First-principles data

(100)-oriented ScHf2Si2 surface in P4/mbm, 7.0 Å film | TM (remark: doubtful: it includes the strain energy of another functional's geometry) | surface energy: 2.40 J m-2
(10-10)-oriented CaCdPb surface in P-62m, 20.0 Å film | LDA (remark: doubtful: it includes the strain energy of another functional's geometry) | surface energy: 0.99 J m-2
(11-20)-oriented delafossite ScCuO2 surface in R-3m, 9.6 Å film | PET-OMAD-S+D3(BJ) (machine-learned potential) | surface energy: 1.48 J m-2
(10-10)-oriented Sc4RuZnGa2 surface in R-3m, 5.3 Å film | BEEF-vdW (remark: doubtful: it includes the strain energy of another functional's geometry) | surface energy: 1.53 J m-2
TiTa6Nb2 in P-3m1, (10-10) surface, 8.0 Å film | HSEsol (remark: doubtful: it includes the strain energy of another functional's geometry) | surface energy: 2.96 J m-2
(110)-oriented Mg3PtAu2 surface in P4/mmm, 4.5 Å film | WC (remark: doubtful: it includes the strain energy of another functional's geometry) | surface energy: 1.30 J m-2
(010)-oriented BaAuSbSe3 surface in P2_1/m, 6.1 Å film | rev-vdW-DF2 (remark: doubtful: it includes the strain energy of another functional's geometry) | surface energy: 0.54 J m-2
(110)-oriented Sc2RuBi surface in P4/mmm, 9.2 Å film | r²SCAN | surface energy: 1.23 J m-2
(101)-oriented Sr2SbBr surface in I4_1/amd, 11.6 Å film | r²SCAN+SOC | surface energy: 0.41 J m-2
(100)-oriented SrZn2GeSi surface in I4mm, 6.5 Å film | PET-OMAD-S (machine-learned potential) | surface energy: 0.86 J m-2
ScBiO3 in Pnma, (100) surface, 8.8 Å film | r²SCAN | surface energy: 0.98 J m-2
(10-11)-oriented ZrMn6Ge6 surface in P6/mmm, 11.5 Å film | r²SCAN (remark: doubtful) | surface energy: 1.46 J m-2
RhNiCuGa in F-43m, (110) surface, 8.2 Å film | PBEsol | surface energy: 1.96 J m-2
(100)-oriented Sc2Zn2Sn surface in P4/mbm, 6.8 Å film | HSE06 (remark: doubtful: it includes the strain energy of another functional's geometry) | surface energy: 1.23 J m-2
(010)-oriented Mg2PtPd3 surface in Cmmm, 6.1 Å film | r²SCAN | surface energy: 1.47 J m-2
(010)-oriented K2Li3Br5 surface in C2/m, 6.3 Å film | r²SCAN | surface energy: 0.26 J m-2